HfPtCu₂ (P4/mmm)
functional: SevenNet-l3i5 (machine-learned potential)
ΔHf: -0.42 eV per atom

InAlN2 (I-42d), -0.5% uniaxial strain along [001]
functional: revPBE0
calculated bandgap: 3.23 eV
experiment: Al0.5In0.5N (alloy, wurtzite, P63mc): optical gap 2.56 eV (film, sputtered on sapphire, degenerate n-type 10^20-10^21 cm-3, Burstein-Moss shifted)

NaAg3TiSe4 (P-43m)
functional: evGW0@r2SCAN
calculated bandgap: 2.20 eV

LiMgZn₃Al (R3m)
functional: r2SCAN meta-GGA
remark: doubtful
average DOS within approximately ±0.4 eV of the Fermi level: 0.227 states/eV per atom